Task: estimate the rev-vdW-DF2 result for a cyclopentadienylrhodium (RhCp) adlayer on Rh(100) (slab cell with a surface area of 1.82 nm²).
Answer: electron work function at a surface coverage of 2.8 nm⁻² 4.09 eV, mean net charge per adsorbate from Bader analysis, coverage 2.8 per nm² 0.08 e, electron work function at a surface coverage of 3.3 nm⁻² 3.86 eV, mean net charge per adsorbate from Bader analysis, coverage 3.3 per nm² -0.04 e, electron work function at a surface coverage of 3.9 nm⁻² 3.73 eV and mean net charge per adsorbate from Bader analysis, coverage 3.9 per nm² -0.04 e